tetragonal ZnFeY2C [P4/mmm] was studied in DFT-r2SCAN, where its C11 equals 208 GPa, its C12 equals 31.6 GPa, its C13 equals 33.0 GPa, its C33 equals 244 GPa, its C44 equals 47.4 GPa and its C66 equals 32.3 GPa.